First-principles data

Hf2ZrSnO8 (C2/m)
functional: DFT (LDA)
calculated minimum vertical band gap: 2.397 eV

ZrO2 (P42/nmc, No. 137), biaxially strained by -3% in the (110) plane
functional: GW (G₀W₀@PBE)
calculated minimum vertical band gap: 5.338 eV
expt.: ZrO2 (tetragonal, P42/nmc): smallest direct gap 5.87 eV (film, nanostructure, 5 nm layers in Al2O3 nanolaminate, Al2O3 absorption subtracted, optical transmission and reflection)